Simulation summary

compound & case & theory & remark & C 1s XPS binding energy referred to the vacuum level of the surface before adsorption and calibrated to a single measured peak [eV] \\
\hline
α-cristobalite SiO2(101) with 4.9 single silanols per nm² & C atom (in a molecule with no bond to the surface; bonded to 3 H and N; one of 8 alike) of intact adsorbed Sn(NMe2)4, coverage 0.61 per nm² & PBEsol ΔSCF on r2SCAN+rVV10 geometries & its lab check passed, but had no case like this & 291.64 \\